Simulation summary

Task: estimate the r2SCAN+rVV10 result for triclinic As5 Cs7 In3 Nb1 [P-1].
Answer: electrons per atom (filled shells, As 4s) 1.7, band centre from the valence band top (filled shells, As 4s) -9.87 eV, electrons per atom (filled shells, As 4p) 4.1 and band centre from the valence band top (filled shells, As 4p) -1.69 eV

Task: estimate the r2SCAN+rVV10 result for monoclinic C₁₄H₂₂O₄ [P2₁].
Answer: nearest neighbours (C–H) 1.09 Å and nearest neighbours (C–O) 1.40 Å

Q: What does hybrid DFT (HSE06) give for monoclinic Br5 Ca5 Ga1 [C2/m]?
A: The calculated least direct gap is 1.15 eV and the calculated band gap with spin-orbit coupling is 1.09 eV.

Task: estimate the DFT (r2SCAN) result for orthorhombic Ni8 P1 Sc2 [Amm2].
Answer: calculated band gap 0.0 eV